First-principles data

Crystal	Symmetry	Theory	Average volume per atom [A^3/atom]
Cu<sub>6</sub>Al<sub>6</sub>Si<sub>11</sub>P<sub>20</sub>Se<sub>4</sub>	P1, No. 1	DFT-HSE06	19.1
Cu<sub>5</sub>ZnPt<sub>2</sub>O<sub>8</sub>	Immm, No. 71	r2SCAN+U	11.5
RhSi2	Fm-3m	DFT-PBEsol	14.9
CsXeF<sub>5</sub>	Pnma, No. 62	r2SCAN+rVV10	18.3